Compound, Symmetry, System, Functional, Result
hexagonal Ti5Si3C, No. 193, (0001) in-plane biaxial strain of +1.5%, CHGNet 0.3.0 (machine-learned potential), mean atomic volume 14.3 Å³/atom
GeSiP2Cl2, Pmm2, -, r2SCAN+D3(BJ), mass density 2.740 g/cm^3; mean distance to the closest neighbouring atom 2.250 angstrom; unit cell dimension a 3.520 angstrom; b lattice parameter 3.566 angstrom; c-axis lattice parameter 11.28 angstrom; mean P-site bond distance (CN = 2) 2.181 angstrom